Computed values

According to r2SCAN+rVV10, the etch step (*O)2SiF2 + HF(g) + H2O(g) → (*O)SiF3 + *OH + H2O(g) (HF breaking the Si-O back bond, with H2O as the proton's relay; once the site has reacted with 2 HF) on siloxane-terminated α-quartz SiO₂(0001), bare (cell area 1.44 nm²) (remark: not checked against measurements; a better way to the gas may need less) has a desorption energy of the gas-phase product of 0.65 eV.

According to HSE06-D3(BJ)//r2SCAN+rVV10, the reaction NH3(g) + CH3* → NH2* + CH4(g) (exchange with a surface group; the molecule's H atom bonds to the surface group's C atom, and the rest of the molecule stays on the surface) at a surface Ga atom on strained H/GaN(0001) (ε_∥ = −1.5%, H-covered away from the active site) (75% H coverage of the top-layer atoms, H bonded to a neighbouring Ga, lateral cell area 1.02 nm²) (remark: not checked against measurements; includes a rearrangement after desorption) has a product desorption energy of -0.13 eV.

According to HSE06-D3(BJ)//r2SCAN+rVV10, the etch step (*N)2Si(OH)2 + H2O(g) + H2O(g) → (*N)Si(OH)3 + *NH + H2O(g) (H2O breaking the Si-N back bond, with a second H2O as the proton's relay; once the site has reacted with 1 H2O; the site also has a dative bond to *NH2) on β-phase Si₃N₄ (0001) surface functionalized with NH₂ at 6.0 groups/nm² and NH at 6.0 groups/nm² (cell area 1.50 nm²) (remark: not checked against measurements; a better way to the gas may need less; includes the relief of any strain from the step before; other bonds change too) has a desorption energy of the gas-phase product of 0.72 eV.

According to rev-vdW-DF2//r2SCAN+rVV10, the etch step (*N)(*O)2Si(NH2) + HF(g) + NH3(g) → (*N)(*O)SiF(NH2) + *OH + NH3(g) (HF breaking the Si-O back bond, with NH3 as the proton's relay) on amorphous Si₂N₂O surface with 1.7 NH₂/nm², 3.4 OH/nm² and 3.4 NH/nm² (reacting Si: initial d(Si-O) = 1.63, 1.64 Å, d(Si-N) = 1.71, 1.72 Å, 1.63 Å bond broken, 1.18 nm² supercell) (remark: not checked against measurements; a better way to the gas may need less; its edge-sharing tetrahedra may be unusually reactive; one patch of a glass that a learned potential made; one site of one small amorphous model; the surface is metastable, as it has a lower form) has a desorption energy of the gas-phase product of 0.85 eV.

At the rev-vdW-DF2//r2SCAN+rVV10 level, the etch step *OH + *OH → *O + H2O(g) (H2O forming from OH and a neighbouring OH; once the site has reacted with 2 HBr) on bare (110) facet of RuO₂ (1.18 nm² supercell) (remark: not checked against measurements; a better way to the gas may need less; its electronic state is in doubt; r2SCAN+rVV10's magnetism here may be an artefact) shows an E_des of the gaseous product of 1.82 eV.

At the RPBE//r2SCAN+rVV10 level, the etch step *OH + *OH → *O + H2O(g) (H2O forming from OH and a neighbouring OH; once the site has reacted with 2 HF) on adsorbate-free hexagonal La₂O₃(0001) (cell area 1.20 nm²) (remark: not checked against measurements; other bonds change too) shows a desorption energy of the gas-phase product of 0.36 eV.

At the r2SCAN+rVV10 level, the reaction O-SiH(NMe2)2* + H2O → O-SiH(NMe2)(OH)* + HNMe2 (co-reactant's ligand exchange; following O-H* + SiH(NMe2)3 → O-SiH(NMe2)2* + HNMe2; the grafted Si is bonded to one O of the surface) on (1̄11) surface of monoclinic HfO₂, hydroxylated with 2.3 terminal and 2.3 bridging OH per nm² (cell area 1.31 nm²) (remark: not checked against measurements; includes a rearrangement after desorption; the by-product is still bonded) shows a gaseous product desorption energy of -0.18 eV.

According to rev-vdW-DF2//r2SCAN+rVV10, the etch step *TiI + *I → TiI2(g) (the Ti is an adatom, and takes I from the terrace) on Ti(0001) with 3.4×10¹⁴ I/cm² on its terrace (1.19 nm² supercell) (remark: not checked against measurements; its electronic state is in doubt; r2SCAN+rVV10's magnetism here may be an artefact; the open-shell product is less sure; the product is barely a minimum) has an E_des of the gaseous product of 5.58 eV.

At the HSE06-D3(BJ)//r2SCAN+rVV10 level, the etch step *Zr + *OH + HCl(g) → *Zr-Cl + H2O(g) (HCl turning OH into H2O; once the site has reacted with 1 HCl) on bare monoclinic ZrO2(001) (1.07 nm² cell) (remark: not checked against measurements; includes a rearrangement after desorption; the reference surface relaxed to a lower form; the surface is metastable, as it has a lower form) shows a desorption energy of the gas-phase product of 0.06 eV.

According to rev-vdW-DF2//r2SCAN+rVV10, the ligand transfer F* + Hacac → acac* + HF, which hands acac to a top Li atom (originally bonded to 5 F) on LiF(100) (1.18 nm² cell) (remark: not checked against measurements; includes a rearrangement after desorption; other bonds change too; the ligand ends on another atom) has an E_des of the gaseous product of -0.22 eV.

At the r2SCAN+rVV10 level, the etch step (*C)2CH2 → the surface without it + CH2(g) (CH2 leaving; once the site has reacted with 1 H2) on 1 ML H on diamond(111), i.e. one H atom per top-layer C atom (cell area 0.88 nm²) (remark: this method missed its lab check on desorption; the path was followed in a higher electronic state) shows a desorption energy of the gas-phase product of 0.18 eV.

At the r2SCAN+rVV10 level, the reaction O-SnMe(NMe2)2* + H2O → O-SnMe(NMe2)(OH)* + HNMe2 (co-reactant's ligand exchange; following O-H* + SnMe(NMe2)3 → O-SnMe(NMe2)2* + HNMe2; the grafted Sn is bonded to one O and one OH of the surface) on hydroxylated β-Ga2O3(010), with 5.8 terminal OH and 5.8 bridging OH per nm² (1.37 nm² cell) (remark: not checked against measurements; includes a rearrangement after desorption) shows a product desorption energy of -0.16 eV.

At the rev-vdW-DF2//r2SCAN+rVV10 level, the etch step (*Si)(*SiF)2SiF + H2O(g) → (*Si)(*SiF)2Si(OH) + HF(g) (H2O replacing F) on (110)-oriented silicon in which every top surface atom carries one F atom (cell area 1.25 nm²) (remark: not checked against measurements; includes a rearrangement after desorption) shows a desorption energy of the gas-phase product of -0.20 eV.

According to RPBE//r2SCAN+rVV10, the reaction N-H* + AlHMe2 → N-AlMe2* + H2 (first ligand exchange) on AlN(101̄0) surface terminated by one NH₂ per top-layer Al and one H per top-layer N (0.93 nm² supercell) (remark: not checked against measurements; includes a rearrangement after desorption) has a product desorption energy of -1.17 eV.

According to HSE06-D3(BJ)//r2SCAN+rVV10, the etch step *In + *OH + HF(g) → *In-F + H2O(g) (HF turning OH into H2O) on hydroxylated C-type (bixbyite) In₂O₃(111) with 3.4 bridging OH per square nanometre (cell area 1.78 nm²) (remark: not checked against measurements; includes a rearrangement after desorption) has a desorption energy of the gas-phase product of 0.86 eV.

At the r2SCAN+rVV10 level, the reaction O-H* + Ta(NtBu)(NMe2)3 → O-Ta(NtBu)(NMe2)2* + HNMe2 (first ligand exchange) on hydroxylated α-Al₂O₃(0001) slab carrying 15.3 bridging OH groups per square nanometre (cell area 1.37 nm²) (remark: not checked against measurements; includes a rearrangement after desorption; other bonds change too) shows a gaseous product desorption energy of -1.21 eV.